Calculated properties

tetragonal Mn7SiO12 [I41/acd, No. 142] by HSE06+D3 (remark: D3 may have made this false; near a switch in D3) -> bulk modulus 198 GPa
cubic MnIrSn [F-43m, No. 216] by revPBE+D3 -> spin moment of Mn 3.46 μB
hexagonal Zr5Sn3 [P63/mcm, No. 193] by MACE-MPA-0 (a learned potential that was trained on PBE), at its own relaxed structure and not DFT's -> volume 23.1 Å³/atom
cubic Sc2O3 by RPBE (remark: of the electrons alone, at long wavelengths) -> refractive index 2.14, birefringence 0.000 [measured: refractive index 1.994 (at 589 nm)]